Computed values

| formula | space group | system | method | remark | result |
|---|---|---|---|---|---|
| OH-terminated amorphous SiO₂ (4.1 OH/nm²) | - | reaction O-H* + O-WF5* → (O)2WF4* + HF (later ligand exchange; following O-H* + WF6 → O-WF5* + HF; the grafted W is bonded to one O of the surface), in-plane supercell area 1.45 nm² | ωB97M-V//r2SCAN+rVV10 | not checked against measurements; one patch of a glass that a learned potential made | reaction energy including product desorption 0.73 eV; energy change of reaction to the separated products at the most favorable site identified 0.69 eV; pre-desorption reaction energy (to adsorbed products) 0.37 eV; energy of desorption of the gaseous product 0.36 eV |
| anatase cell of 16 TiO₂ units with 1 Y and 1 Ta occupying Ti positions | - | lowest-energy config. found, stress σ = 0, s.g. P1, ideal anatase axes a ≤ b | PBEsol | not checked against measurements; includes local shifts around the defects | average a-axis polar displacement of titanium atoms 0.012 Å; site-averaged Ti polar displacement δb 0.008 Å; average polar displacement of Ti along c 0.003 Å |
| amorphous In-Ga-Zn oxide (In:Ga:Zn = 1:1:2) | - | Ga atom (with a share of the trapped electrons; neighbours O at 1.85, 1.90 and 1.93 Å; nearest metal Ga at 2.47 Å; 1.4 Å from the defect) at an O vacancy (charge 0; the missing O was bonded to 2 Ga and 1 Zn; nearest metals Ga at 1.4 Å, Ga at 1.4 Å, Zn at 2.1 Å, In at 3.1 Å and Zn at 3.2 Å) | r2SCAN | a learned potential made the glass | Δns in the atomic sphere relative to the same atom without the defect 0.07 |
| Si₃N₄(0001) (β phase) covered by NH₂ at 6.0 per nm² and NH at 6.0 per nm² | - | etch step (*N)2(*NH)Si(NH2) + HF(g) + NH3(g) → (*N)(*NH)SiF(NH2) + *NH + NH3(g) (HF breaking the Si-N back bond (to *N), with NH3 as the proton's relay), 1.50 nm² slab cell | transition-state theory on ωB97M-V//r2SCAN+rVV10 | r2SCAN+rVV10 missed its lab check on barriers | base-10 logarithm of the forward rate constant in s⁻¹ at 25 °C, with the adsorbed state as the initial state -16.9; base-10 logarithm of the forward rate constant in s⁻¹ at 250 °C, with the adsorbed state as the initial state -4.4; base-10 logarithm of the forward rate constant in s⁻¹ at 600 °C, with the adsorbed state as the initial state 2.2 |
| Ga₂O₃ with an amorphous structure | - | O atom (bonded to 3 Ga at 1.84 to 1.91 Å) (the lower in coupling of 2 such), pristine, quenched model 1 | LAK on r2SCAN geometries | such values missed their lab check; a learned potential made the glass | ¹⁷O quadrupolar coupling constant C_Q 4.26 MHz |
| amorphous mixed oxide of indium, gallium and zinc in the atomic proportions 3:1:1 | - | In atom (bonded to 5 O; to 6 O without the defect; 2.63 Å from the defect) at an O vacancy (charge 0; the missing O was bonded to 3 In and 1 Ga; nearest metals In at 1.7 Å, Ga at 1.7 Å, In at 2.6 Å, In at 2.8 Å and In at 3.5 Å) | r2SCAN | such values missed their lab check, which had only other elements; a learned potential made the glass | ¹¹⁵In nuclear quadrupole coupling constant (C_Q) -278 MHz; electric field gradient asymmetry parameter 0.31 |
| inward H diffusion step at the RhAl(110) surface terminated by Al and Rh | - | 1.3 × 10¹⁴ H atoms/cm², from the preferred subsurface site in the top 2.15 Å to the preferred site 2.15–4.3 Å deep, tunneling not included | RPBE + harmonic transition-state theory on rescaled rev-vdW-DF2 geometries and vibrations | not checked against measurements | log10 of the rate coefficient in 1/s at 200 °C 7.1; log10 of the rate coefficient in 1/s at 300 °C 8.1; log10 of the rate coefficient in 1/s at 400 °C 8.9 |
| the gas-phase dissociative ionization e⁻ + SF6 → SF5 + F⁺ + 2 e⁻ | - | - | r2SCAN-D4//ωB97X-D3(BJ) | not checked against measurements | thermochemical threshold at 0 K 21.69 eV |
| isolated Cu adatom on Cu(111) with in-surface Ga at a concentration of 1/4 ML | - | - | r2SCAN+rVV10 | the added element's arrangement is assumed | adatom–Cu bond length (shortest) at the most stable site 2.36 Å; elevation above the unadsorbed surface's outermost atom at the energetically lowest site 1.66 Å; net atomic charge from Bader analysis at the most stable site 0.06 e; abs(ms) of the adatom from Hirshfeld partitioning, lowest-energy adsorption site 0.00 Bohr magnetons |
| clean TiN(100) | - | surface Ti atom (bonded to 5 N, and to N of the adsorbate; 0.1 Å below the adsorbate-free surface's top heavy atom) beside intact adsorbed imidazole, surface concentration Γ = 0.86 nm⁻² | r2SCAN ΔSCF on r2SCAN+rVV10 geometries | its lab check passed, but had no case like this; its calibration, in a metal, may not carry over; the hole is probably overscreened in this small cell | Ti 2p3/2 core-level binding energy relative to EF (calibrated against one experimental peak) 454.89 eV |
| gas-phase reaction RuH2(CO)4 → RuH(CO)4 + H | - | - | a collision-limit estimate on r2SCAN-D4//PBE0-D3(BJ) | not checked against measurements | upper bound on log10(k∞/s⁻¹) at 200 °C -15.2; upper bound on log10(k∞/s⁻¹) at 300 °C -9.6; upper bound on log10(k∞/s⁻¹) at 400 °C -5.6 |
| gas-phase reaction SnCl4 → SnCl3 + Cl | - | - | a collision-limit estimate on r2SCAN-D4//PBE0-D3(BJ) | not checked against measurements | upper bound on log10(k∞/s⁻¹) at 200 °C -19.8; upper bound on log10(k∞/s⁻¹) at 300 °C -13.3; upper bound on log10(k∞/s⁻¹) at 400 °C -8.7 |
| aqueous oxidation of the Ge-Ge bond of GeH2(GeH3)-GeH3 (a cluster model of germanium) by H2O2 with F⁻ | - | 3 additional explicit water molecules, 1 M preassociated etchant, single-step oxidation | PBE0-D3(BJ)/SMD//B3LYP-D4 | this method missed its lab check; ωB97M-V's barriers for Ge and SiGe are far above those from measured etch rates | ΔG‡ at 25 °C (maximum rise in G from the reactants or any prior minimum) 148.9 kJ mol⁻¹; log10 of the reaction rate per bond in 1/s from the Eyring equation at 25 °C with the preassociated etchant complex at 1 M -13.3 |
| O-vacancy defect near the interface between Al₂O₃ and GaN(0001) | - | 1.1 Å inside the a-Al₂O₃ layer, measured from interface 2 with the N-face (0001̄) of GaN, site bonded to 3 Al atoms | HISS | one site in one model; the defect moves or rebonds away from this site; the same calculation in HSE06 missed its lab check | U_eff = E(q+1) + E(q−1) − 2E(q) at q = 0 2.51 eV |
| ferroelectric orthorhombic (Pca2_1) HfO₂ (001) film sandwiched between short-circuited LaO-terminated LaNiO₃(001) electrodes | - | 8 cation planes thick, cubic perovskite LaNiO3 strained to fit the film, abrupt single-domain model, polarization counted from cubic fluorite, planes counted from the interface that the polarization points away from | r2SCAN+rVV10 | not checked against measurements; the electrode is strained by up to 6.6%; an electrode reconstructed | DOS(EF) of cation plane 7 7.7e-05 per eV per cation; DOS(EF) of cation plane 8 0.0024 per eV per cation |
| 2H-WS2 | P63/mmc | Li on W's site, with the pure elements as reservoirs | r2SCAN+rVV10 with HSE06 band edges | not checked against measurements | formation energy (EF = Eg/2) 3.56 eV; stable charge state q at midgap EF -1 e |
| gas-phase reaction Mo(C6H6)(CO)3 → Mo(C6H6)(CO)2 + CO | - | - | r2SCAN-D4//PBE0-D3(BJ) | the same calculation in ωB97M-V missed its lab check | reaction enthalpy at 298 K 241.8 kJ mol⁻¹ |
| Ni-for-Mo substitution in a freestanding 2H-phase MoS₂ monolayer | - | - | HSE06 | such sites, shapes and spins missed their lab check | Ni–S bond length to the nearest neighbor (q = +1) 2.20 Å; Bader charge on Ni (q = +1) 0.53 e; Ni–S bond length to the nearest neighbor (q = 0) 2.21 Å; Bader charge on Ni (q = 0) 0.55 e; total spin moment, charge state -1 5 Bohr magnetons; Ni–S bond length to the nearest neighbor (q = -1) 2.40 Å |
| amorphous In-Zn oxide (In:Zn = 1:3) | - | defect-free | r2SCAN | such values missed their lab check; a learned potential made the glass | ensemble average of the mean ¹⁷O C_Q magnitude over 4 quenched structures 2.41 MHz; average magnitude of the ¹⁷O quadrupole coupling constant C_Q, lowest of 4 melt-quenched structures 2.33 MHz; highest per-sample mean magnitude of the ¹⁷O nuclear quadrupole coupling constant C_Q across 4 quenched samples 2.58 MHz; scatter (1σ) of the mean size of the quadrupole coupling C_Q of ¹⁷O (over 4 quenched samples) 0.12 MHz; mean size of the quadrupole coupling C_Q of ⁶⁷Zn (mean over 4 quenched samples) 20.6 MHz; mean size of the quadrupole coupling C_Q of ⁶⁷Zn (lowest of 4 quenched samples) 19.7 MHz |
| the reaction W(C2H5)F* → W(C2H5)* + F* on W(110) | - | - | harmonic transition-state theory on optB88-vdW//rev-vdW-DF2 | the same calculation in rev-vdW-DF2 missed its lab check on barriers | log10 kf(200 °C) in s⁻¹ 1.2; log10 kf(300 °C) in s⁻¹ 3.2; log10 kf(400 °C) in s⁻¹ 4.6; log10 of the reverse reaction rate per site in s⁻¹ at unit coverages and 300 °C 10.7 |
| antipolar orthorhombic (Pbca) ZrO₂ doped with 6.25 cat.% Gd, charge-compensated by oxygen vacancies on 1.56% of the O sites | - | film constrained in plane to the (001) net of the polar phase, biaxially strained by +2%, own lowest-energy orientation, alloy modeled by one Zr₃₀Gd₂O₆₃ SQS | LDA | not checked against measurements | pseudocubic short-axis length 4.928 Å; intermediate edge length of the pseudocubic cell 5.143 Å; maximum pseudocubic lattice parameter 5.320 Å |
| orthorhombic Lu₂Ni₂Al | Immm | relaxed using the r2SCAN functional, a the shortest axis and c the longest | LAK | - | areal ballistic conductance for transport normal to the (111) plane 0.597 ×10¹⁵ S/m² |
| dissociation of adsorbed CHCCHCCCHCHO into adsorbed CHCCHCCCHCO and H on Ru(101̄1) | - | - | r2SCAN+rVV10//rev-vdW-DF2 | the same calculation in rev-vdW-DF2 missed its lab check | intrinsic activation energy of the surface step, from the adsorbed reactant 0.07 eV; ETS − E(gas-phase reactant) -8.43 eV |
| bcc Mo(110) / one sheet of 2H-MoS2 / bcc Mo(110) junction | - | layers from the bottom up, 6:5:6 surface unit cells, at most 1.5% strain, close-packed rows turned 19° then 19° layer by layer, zigzag rows for the sheet | r2SCAN + Landauer transport | this method missed its lab check on sharp joins of pure metals; an idealized interface | AR 2.26 fΩ m²; R̄ 72.3 %; Landauer conductance divided by cross-sectional area 0.3198 ×10¹⁵ S/m² |